At the r²SCAN+rVV10 level, Tl$_{3}$Se$_{2}$S [Immm] shows a real part of the dielectric function at 633 nm of 11 and an ε″(633 nm) of 14.
According to r2SCAN meta-GGA, CaAu$_{2}$Al$_{3}$ [C2/m] has a real part of the dielectric function at 633 nm of -8.8 and an ε″(633 nm) of 15.
At the r2SCAN meta-GGA level, Th$_{3}$Au$_{4}$ [R-3] shows a real part of the dielectric function at 633 nm of -8.9 and an ε″(633 nm) of 18.
According to r2SCAN meta-GGA, La$_{2}$Co [C2/m] has a real part of the dielectric function at 633 nm of 0.27 and an ε″(633 nm) of 25.